Simulation summary

Crystal & Space group & Theory & Modulus of the chromium nuclear quadrupole coupling e²Qq/h [MHz] & Maximum chromium nuclear quadrupole resonance (NQR) frequency [MHz] \\
\hline
Cr1 Cs2 Pu2 Se6 & C2/m & r2SCAN+rVV10 & 3.53 & 2.01 \\